First-principles data

orthorhombic Y2NiAg [Amm2] | DFT-r2SCAN | nearest neighbours (Ni–Ag) 2.78 Å | nearest neighbours (Y–Ag) 2.93 Å | nearest neighbours (Y–Ni) 2.94 Å
Sr2Ni2Cu15 [R-3m] | DFT-r2SCAN | nearest neighbours (Ni–Ni) 2.34 Å | nearest neighbours (Cu–Cu) 2.43 Å | nearest neighbours (Sr–Ni) 3.06 Å
monoclinic CoSe2 (cobalt diselenide) [C2/m] | DFT-r2SCAN | nearest neighbours (Co–Se) 2.33 Å
cubic TaMnRhGa [F-43m] | DFT-r2SCAN | nearest neighbours (Rh–Ga) 2.62 Å | nearest neighbours (Ta–Mn) 2.62 Å
monoclinic Sr2Ga2Si [C2/m] | DFT-r2SCAN | nearest neighbours (Ga–Ga) 2.42 Å | nearest neighbours (Ga–Si) 2.47 Å | nearest neighbours (Sr–Ga) 3.25 Å | nearest neighbours (Sr–Si) 3.27 Å
rhombohedral AgPb2PuO6 [R3] | DFT-r2SCAN | nearest neighbours (Pu–O) 2.02 Å | nearest neighbours (Ag–O) 2.33 Å | nearest neighbours (Pb–O) 2.52 Å
TaPd4Pt4 [I4/mmm] | DFT-r2SCAN | nearest neighbours (Pt–Pt) 2.72 Å | nearest neighbours (Ta–Pd) 2.75 Å
monoclinic Li3PaI2Cl6 [C2/m] | r²SCAN+rVV10 | nearest neighbours (Pa–Cl) 2.56 Å | nearest neighbours (Li–Cl) 2.72 Å | nearest neighbours (Li–I) 2.74 Å
NaCu3Te2 [R-3m] | DFT-r2SCAN | nearest neighbours (Cu–Cu) 2.57 Å | nearest neighbours (Cu–Te) 2.66 Å | nearest neighbours (Na–Cu) 3.18 Å
tetragonal LaBiS [P4/nmm] | r²SCAN+rVV10 | nearest neighbours (La–S) 2.87 Å | nearest neighbours (Bi–Bi) 3.03 Å
tetragonal BaSr2Mg [I4/mmm] | DFT-r2SCAN | nearest neighbours (Sr–Mg) 3.68 Å | nearest neighbours (Ba–Mg) 3.71 Å | nearest neighbours (Sr–Sr) 4.29 Å
orthorhombic YPdAl4 [Cmcm] | DFT-r2SCAN | nearest neighbours (Pd–Al) 2.42 Å | nearest neighbours (Al–Al) 2.66 Å | nearest neighbours (Y–Al) 2.94 Å
tetragonal LaFeGeN [P4/nmm] | DFT-r2SCAN | nearest neighbours (Ge–N) 1.92 Å | nearest neighbours (Fe–Ge) 2.41 Å | nearest neighbours (La–N) 2.44 Å
Li2CdRuF8 [Cmmm] | DFT-r2SCAN | nearest neighbours (Ru–F) 1.87 Å | nearest neighbours (Li–F) 1.91 Å | nearest neighbours (Cd–F) 2.11 Å
hexagonal Y3PdAl5 [P-62m] | DFT-r2SCAN | nearest neighbours (Pd–Al) 2.73 Å | nearest neighbours (Al–Al) 2.75 Å | nearest neighbours (Y–Pd) 2.90 Å
MgFe3Cr2V(PO4)6 [P1] | r²SCAN+U | nearest neighbours (P–O) 1.50 Å | nearest neighbours (Fe–O) 1.87 Å | nearest neighbours (V–O) 1.92 Å | nearest neighbours (Mg–O) 2.04 Å | nearest neighbours (Cr–O) 2.06 Å
monoclinic Na2Ni(SO4)2·4H2O [P21/c] | r²SCAN+U | nearest neighbours (H–O) 0.98 Å | nearest neighbours (S–O) 1.47 Å | nearest neighbours (Ni–O) 2.05 Å | nearest neighbours (Na–O) 2.35 Å
monoclinic PuHfBr6 [C2/m] | r²SCAN+rVV10 | nearest neighbours (Hf–Br) 2.61 Å | nearest neighbours (Pu–Br) 2.91 Å
monoclinic Er3ONS2 [C2/m] | DFT-r2SCAN | nearest neighbours (Er–N) 2.13 Å | nearest neighbours (Er–O) 2.21 Å | nearest neighbours (Er–S) 2.70 Å
Ti6Al2O [Fm-3m] | DFT-r2SCAN | nearest neighbours (Ti–O) 2.11 Å | nearest neighbours (Ti–Al) 2.88 Å
MnPt12Cu3 [P4/mmm] | DFT-r2SCAN | nearest neighbours (Pt–Cu) 2.73 Å | nearest neighbours (Pt–Pt) 2.73 Å | nearest neighbours (Mn–Pt) 2.74 Å
triclinic TcHBrCl6 [P1] | r²SCAN+rVV10 | nearest neighbours (H–Cl) 1.40 Å | nearest neighbours (Tc–Cl) 2.26 Å | nearest neighbours (Br–Cl) 2.39 Å
tetragonal ZrMnIr2 [P4/mmm] | DFT-r2SCAN | nearest neighbours (Mn–Ir) 2.76 Å | nearest neighbours (Zr–Ir) 2.76 Å
SrAg4Al9 [I4/mcm] | DFT-r2SCAN | nearest neighbours (Ag–Al) 2.65 Å | nearest neighbours (Al–Al) 2.69 Å | nearest neighbours (Sr–Al) 3.66 Å
monoclinic Ga3ZrI7 [Cm] | r²SCAN+rVV10 | nearest neighbours (Zr–I) 2.84 Å | nearest neighbours (Ga–I) 2.87 Å
triclinic CrCm6Ge2S14 [P1] | DFT-r2SCAN | nearest neighbours (Ge–S) 2.18 Å | nearest neighbours (Cr–S) 2.48 Å | nearest neighbours (Cm–S) 2.74 Å
monoclinic CsRb2NpBr6 [P21/c] | r²SCAN+U | nearest neighbours (Np–Br) 2.90 Å | nearest neighbours (Rb–Br) 3.44 Å | nearest neighbours (Cs–Br) 3.49 Å
monoclinic Sr2FeHfO6 [C2/m] | r²SCAN+U | nearest neighbours (Fe–O) 1.88 Å | nearest neighbours (Hf–O) 2.00 Å | nearest neighbours (Sr–O) 2.51 Å
monoclinic Ag2AlCl6 [C2/c] | r²SCAN+rVV10 | nearest neighbours (Al–Cl) 2.14 Å | nearest neighbours (Ag–Cl) 2.53 Å
triclinic CrAg2Au8 [P-1] | DFT-r2SCAN | nearest neighbours (Au–Au) 2.82 Å | nearest neighbours (Cr–Au) 2.85 Å | nearest neighbours (Ag–Au) 2.87 Å
tetragonal TaWIr6 [P4/mmm] | DFT-r2SCAN | nearest neighbours (Ir–Ir) 2.71 Å | nearest neighbours (W–Ir) 2.73 Å | nearest neighbours (Ta–Ir) 2.75 Å
Cs5NiAs2 [Cmcm] | r²SCAN+rVV10 | nearest neighbours (Ni–As) 2.29 Å | nearest neighbours (Cs–Ni) 3.56 Å | nearest neighbours (Cs–As) 3.58 Å